polar orthorhombic (Pca21) ZrO<sub>2</sub> with Ti on 6.25% of the cation sites ((001) film at -3% biaxial strain, one quasi-random Zr30Ti2O64 cell, single domain, axis 1 the long one and 3 along the polarization as counted from fluorite) was studied in r2SCAN+rVV10, where its clamped-ion elastic constant C33 equals 439 GPa.
FE o-phase HfO<sub>2</sub> (Pca2_1) containing clusters of adjacent substitutional La atoms (12.5% of cations) and compensating O vacancies (3.12% of O sites) (stress-free, Hf28La4O62 cell, single domain, axis 1 the long one and 3 along the polarization as counted from fluorite) was studied in r2SCAN+rVV10 (remark: the polar phase is strongly distorted), where its clamped-ion elastic constant C33 equals 436 GPa.
polar orthorhombic (Pca21) ZrO<sub>2</sub> with Si on 6.25% of the cation sites ((001) film at -2% biaxial strain, one quasi-random Zr30Si2O64 cell, single domain, axis 1 the long one and 3 along the polarization as counted from fluorite) was studied in r2SCAN+rVV10, where its clamped-ion elastic constant C33 equals 470 GPa.
polar orthorhombic (Pca21) ZrO2 with Y on 6.25% of the cation sites, Ti on 3.12% of the cation sites and compensating vacancies on 1.56% of the O sites (stress-free, one quasi-random Zr29Y2TiO63 cell, single domain, axis 1 the long one and 3 along the polarization as counted from fluorite) was studied in r2SCAN+rVV10, where its clamped-ion elastic constant C33 equals 420 GPa.
Be-substituted polar orthorhombic Hf<sub>0.5</sub>Zr<sub>0.5</sub>O<sub>2</sub> with Be on 3.12% of cation sites and 1.56% of the O sites vacant to compensate it ((001) film at -2% biaxial strain, one quasi-random Zr16Hf15BeO63 cell, single domain, axis 1 the long one and 3 along the polarization as counted from fluorite) was studied in r2SCAN+rVV10, where its clamped-ion elastic constant C33 equals 449 GPa.
polar orthorhombic (Pca21) ZrO2 with Mo on 12.5% of the cation sites and compensating vacancies on 6.25% of the cation sites (stress-free, one quasi-random Zr26Mo4O64 cell, single domain, axis 1 the long one and 3 along the polarization as counted from fluorite) was studied in r2SCAN+rVV10, where its clamped-ion elastic constant C33 equals 418 GPa.
Within r2SCAN+rVV10, Yb-substituted polar orthorhombic Hf<sub>0.5</sub>Zr<sub>0.5</sub>O<sub>2</sub> with Yb on 12.5% of cation sites and 3.12% of the O sites vacant to compensate it (stress-free, one quasi-random Hf14Zr14Yb4O62 cell, single domain, axis 1 the long one and 3 along the polarization as counted from fluorite) is found to have a clamped-ion elastic constant C33 of 428 GPa.
Within r2SCAN+rVV10, Zn<sub>0.67</sub>Mg<sub>0.33</sub>O (wurtzite), Sn content 4.17% of cation sites, compensating cation vacancies 4.17% of cation sites (stress-free, one quasi-random Zn28Mg16Sn2O48 cell, single domain) is found to have a clamped-ion elastic constant C33 of 268 GPa.
Sc-doped wurtzite AlN with Sc on 41.7% of cation sites ((0001) film at 0% biaxial strain, one quasi-random Al28Sc20N48 cell, single domain) was studied in r2SCAN+rVV10, where its clamped-ion elastic constant C33 equals 338 GPa.
polar orthorhombic (Pca21) ZrO2 with Lu on 6.25% of the cation sites and compensating vacancies on 1.56% of the O sites ((001) film at -2% biaxial strain, one quasi-random Zr30Lu2O63 cell, single domain, axis 1 the long one and 3 along the polarization as counted from fluorite) was studied in r2SCAN+rVV10, where its clamped-ion elastic constant C33 equals 436 GPa.
polar orthorhombic (Pca21) HfO2 with Ti on 12.5% of the cation sites (stress-free, one quasi-random Hf28Ti4O64 cell, single domain, axis 1 the long one and 3 along the polarization as counted from fluorite) was studied in r2SCAN+rVV10, where its clamped-ion elastic constant C33 equals 456 GPa.
Sc-substituted polar orthorhombic Hf<sub>0.5</sub>Zr<sub>0.5</sub>O<sub>2</sub> with Sc on 12.5% of cation sites and 3.12% of the O sites vacant to compensate it ((111) film at -2% biaxial strain, one quasi-random Hf14Zr14Sc4O62 cell, single domain, axis 1 the long one and 3 along the polarization as counted from fluorite) was studied in r2SCAN+rVV10 (remark: the polar phase is strongly distorted), where its clamped-ion elastic constant C33 equals 478 GPa.
Gd-substituted polar orthorhombic Hf<sub>0.5</sub>Zr<sub>0.5</sub>O<sub>2</sub> with Gd on 12.5% of cation sites and 3.12% of the O sites vacant to compensate it ((111) film at +2% biaxial strain, one quasi-random Hf14Zr14Gd4O62 cell, single domain, axis 1 the long one and 3 along the polarization as counted from fluorite) was studied in r2SCAN+rVV10 (remark: the polar phase is strongly distorted), where its clamped-ion elastic constant C33 equals 410 GPa.
La-doped wurtzite GaN with La on 33.3% of cation sites ((0001) film at +2% biaxial strain, one quasi-random Ga32La16N48 cell, single domain) was studied in r2SCAN+rVV10, where its clamped-ion elastic constant C33 equals 298 GPa.
La-substituted polar orthorhombic Hf<sub>0.5</sub>Zr<sub>0.5</sub>O<sub>2</sub> with La on 18.8% of cation sites and 4.69% of the O sites vacant to compensate it (stress-free, one quasi-random Hf13Zr13La6O61 cell, single domain, axis 1 the long one and 3 along the polarization as counted from fluorite) was studied in r2SCAN+rVV10 (remark: the polar phase is strongly distorted), where its clamped-ion elastic constant C33 equals 393 GPa.
Within r2SCAN+rVV10, Ga-substituted polar orthorhombic ZrO<sub>2</sub> with Ga on 6.25% of cation sites and 1.56% of the O sites vacant to compensate it ((001) film at -2% biaxial strain, one quasi-random Zr30Ga2O63 cell, single domain, axis 1 the long one and 3 along the polarization as counted from fluorite) is found to have a clamped-ion elastic constant C33 of 452 GPa.
Sc-substituted polar orthorhombic Hf<sub>0.5</sub>Zr<sub>0.5</sub>O<sub>2</sub> with Sc on 12.5% of cation sites and 3.12% of the O sites vacant to compensate it (stress-free, one quasi-random Hf14Zr14Sc4O62 cell, single domain, axis 1 the long one and 3 along the polarization as counted from fluorite) was studied in r2SCAN+rVV10, where its clamped-ion elastic constant C33 equals 444 GPa.
Within r2SCAN+rVV10, Sc-substituted polar orthorhombic ZrO<sub>2</sub> with Sc on 12.5% of cation sites and 3.12% of the O sites vacant to compensate it (stress-free, one quasi-random Zr28Sc4O62 cell, single domain, axis 1 the long one and 3 along the polarization as counted from fluorite) (remark: the polar phase is strongly distorted) is found to have a clamped-ion elastic constant C33 of 433 GPa.
Y-substituted polar orthorhombic Hf<sub>0.5</sub>Zr<sub>0.5</sub>O<sub>2</sub> with Y on 12.5% of cation sites and 3.12% of the O sites vacant to compensate it (stress-free, one quasi-random Hf14Zr14Y4O62 cell, single domain, axis 1 the long one and 3 along the polarization as counted from fluorite) was studied in r2SCAN+rVV10, where its clamped-ion elastic constant C33 equals 424 GPa.
wurtzite AlN with B on 16.7% of the cation sites ((0001) film at -3% biaxial strain, one quasi-random Al40B8N48 cell, single domain) was studied in r2SCAN+rVV10 (remark: linear only in small strains), where its clamped-ion elastic constant C33 equals 566 GPa.
polar orthorhombic (Pca21) ZrO2 with Gd on 6.25% of the cation sites and compensating vacancies on 1.56% of the O sites ((111) film at +2% biaxial strain, one quasi-random Zr30Gd2O63 cell, single domain, axis 1 the long one and 3 along the polarization as counted from fluorite) was studied in r2SCAN+rVV10, where its clamped-ion elastic constant C33 equals 407 GPa.
wurtzite AlN with 33.3% Ca and 16.7% Ta on the cation sublattice (stress-free, one quasi-random Al24Ca16Ta8N48 cell, single domain) was studied in r2SCAN+rVV10, where its clamped-ion elastic constant C33 equals 336 GPa.
wurtzite GaN with 12.5% Li and 12.5% Nb on the cation sublattice (stress-free, one quasi-random Ga36Li6Nb6N48 cell, single domain) was studied in r2SCAN+rVV10 (remark: the gap is narrow, which makes responses unsure), where its clamped-ion elastic constant C33 equals 397 GPa.
Hf<sub>0.5</sub>Zr<sub>0.5</sub>O<sub>2</sub> (polar orthorhombic, Pca2_1) co-doped with Al on 6.25% and Gd on 6.25% of cation sites, with charge-compensating vacancies on 3.12% of the O sublattice (stress-free, one quasi-random Hf14Zr14Al2Gd2O62 cell, single domain, axis 1 the long one and 3 along the polarization as counted from fluorite) was studied in r2SCAN+rVV10, where its clamped-ion elastic constant C33 equals 433 GPa.
Ba-substituted polar orthorhombic HfO<sub>2</sub> with Ba on 3.12% of cation sites and 1.56% of the O sites vacant to compensate it ((111) film at +3% biaxial strain, one quasi-random Hf31BaO63 cell, single domain, axis 1 the long one and 3 along the polarization as counted from fluorite) was studied in r2SCAN+rVV10, where its clamped-ion elastic constant C33 equals 416 GPa.